SevenNet-l3i5 (machine-learned potential) predicts that tetragonal ScAl₄P₅ (I4̄, no. 82) has a formation energy of -0.7 eV/atom.